Simulation summary

Task: estimate the r2SCAN+U result for Cs₉K₃Mn₂W₄O₂₄ (space group No. 1).
Answer: mass that the first step gives off as O2 0.9 %

Task: estimate the r2SCAN+U result for the copper titanium tantalum oxide Cu₂Ti₃Ta₂O₁₃ (space group No. 15).
Answer: mass that the first step gives off as O2 3.8 %

Q: What does r2SCAN meta-GGA give for the barium lanthanum copper oxide BaLa₂Cu₂O₇ (space group No. 139)?
A: The mass that the first step gives off as O2 is 1.5 %.

Q: What does r2SCAN+U give for Sr₆ZnFe₂WO₁₄ (space group No. 5)?
A: The mass that the first step gives off as O2 is 0.5 %.

Task: estimate the r2SCAN+U result for W(AsO₃)(AsO₄) (space group No. 198).
Answer: mass that the first step gives off as O2 3.6 %

Q: What does r2SCAN meta-GGA give for the potassium bismuth protactinium oxide K₂BiPaO₆ (space group No. 123)?
A: The mass that the first step gives off as O2 is 2.6 %.

Q: What does r2SCAN meta-GGA give for the sodium copper tantalum oxide NaCu₂Ta₄O₁₂ (space group No. 71) (species: O2, start: crystal)?
A: The mass that the first step gives off as O2 is 2.3 %.

Q: What does r2SCAN+U give for LiAg3W2O8 (space group Pnnm)?
A: The mass that the first step gives off as O2 is 1.9 %.